First-principles data

r2SCAN ΔSCF on r2SCAN+rVV10 geometries run on α-cristobalite SiO2(101) with 4.9 single silanols per nm², C atom (in C4H12N, which has no bond to the surface; bonded to 2 H, N and C; one of 2 alike) of reacted HNEt2 (turned into C4H12N (with H from the slab, with no bond to the surface)), coverage 0.61 per nm² (remark: not checked against measurements; other products may be lower) finished: core-level C 1s binding-energy shift (relative to C bonded to 2 H, N and C in gaseous HNEt2) = 0.77 eV, initial-state part of the C 1s shift (relative to C bonded to 2 H, N and C in gaseous HNEt2) = 1.53 eV, final-state (screening) part of the C 1s shift (relative to C bonded to 2 H, N and C in gaseous HNEt2) = -0.76 eV